Compound, Symmetry, Case, Theory, Result
orthorhombic CuSb₂, Pnnm, -, r2SCAN, frequency of the lowest Γ-point optical mode (negative values denote imaginary frequencies) 59.90 cm⁻¹
monoclinic GaIn₃P₃As, Cm, lattice parameters set to In₃GaP₃Sb values, PBEsol, frequency of the lowest Γ-point optical mode (negative values denote imaginary frequencies) 51.68 cm⁻¹
cubic AuCs₂Cl, Fm3̄m, -, PBEsol, "frequency of the lowest Γ-point optical mode (negative values denote imaginary frequencies) 53.32 cm⁻¹; relative permittivity ε_r (electronic contribution, averaged over directions) 3.932; long-wavelength index of refraction (isotropic average) 1.983; birefringence Δn (n_e − n_o) 0.000"
orthorhombic PbCdCu₂S₂Te₂, Fmm2, at p = 2 GPa, PBEsol, frequency of the lowest Γ-point optical mode (negative values denote imaginary frequencies) 42.08 cm⁻¹
rhombohedral BiAl₂Se, R3̄m, -, PBEsol, frequency of the lowest Γ-point optical mode (negative values denote imaginary frequencies) 77.42 cm⁻¹
orthorhombic HRhS₂, Pmn2₁, under biaxial strain of +2% in the (010) plane, HSE06+D3, frequency of the lowest Γ-point optical mode (negative values denote imaginary frequencies) 95.29 cm⁻¹
CdScAsS, R3m, -, r2SCAN, frequency of the lowest Γ-point optical mode (negative values denote imaginary frequencies) 41.58 cm⁻¹
rhombohedral CdPb₄STe₄, R3̄m, +3% uniaxial strain parallel to [11̄00], HSE06, frequency of the lowest Γ-point optical mode (negative values denote imaginary frequencies) -29.66 cm⁻¹
rhombohedral PbIn₂CaBr₆, R3, -1.5% uniaxial strain parallel to [0001], PBEsol, "frequency of the lowest Γ-point optical mode (negative values denote imaginary frequencies) 34.58 cm⁻¹; relative permittivity ε_r (electronic contribution, averaged over directions) 4.495; long-wavelength index of refraction (isotropic average) 2.120; birefringence Δn (n_e − n_o) -0.060"
Hf2Si2TeSe, P4mm, -, PET-MAD-S 1.6 (machine-learned potential), frequency of the lowest Γ-point optical mode (negative values denote imaginary frequencies) 73.90 cm⁻¹
Ag2ZnSiS4, Pc, -, PBEsol, "frequency of the lowest Γ-point optical mode (negative values denote imaginary frequencies) 36.44 cm⁻¹; relative permittivity ε_r (electronic contribution, averaged over directions) 6.815; long-wavelength index of refraction (isotropic average) 2.611"
tetragonal NiFeTi₄, P4/mmm, -, EAM (force field), frequency of the lowest Γ-point optical mode (negative values denote imaginary frequencies) 122.7 cm⁻¹